Computed values

- InGa5P4As2 (space group P3m1), on the lattice of InAl5P4As2: PET-OMat-S (machine-learned potential) (remark: without LO-TO splitting) highest phonon wavenumber at q = 0 (without LO–TO splitting) 360 cm^-1
- hexagonal TiBC (space group P6_3/mmc), keeping the ScBC lattice: r2SCAN mean nearest-neighbour distance 1.947 Å, average Ti-site bond length (12 nearest neighbors) 2.483 Å
- monoclinic Na2N2C2SO (space group Pm): rVV10 (remark: doubtful) directionally averaged hole effective mass (harmonic mean) 2.257 m_0
- Nb5Cu (space group Cmmm): HSE06 formation energy from the elements 0.08 eV atom⁻¹
- trigonal La3LuO6 (space group P3m1): r2SCAN unit-cell parameter a 3.854 Å, lattice constant c 12.05 Å, crystal density 7.366 g/cm^3, mean nearest-neighbour distance 2.352 Å, minimum first-shell distance around Lu 2.150 Å, maximum first-shell Lu–neighbour separation r_max 2.263 Å
- tetragonal GaAl4N2P3 (space group I-4m2): HSE06 calculated minimum vertical band gap 0.575 eV
- tetragonal Rb2MgSiS4 (space group I-42m): BLYP formation energy from the elements -1.21 eV atom⁻¹
- hexagonal Ta3GaC2 (space group P6_3/mmc): SOGGA11 average DOS within approximately ±0.4 eV of the Fermi level 0.250 states/eV per atom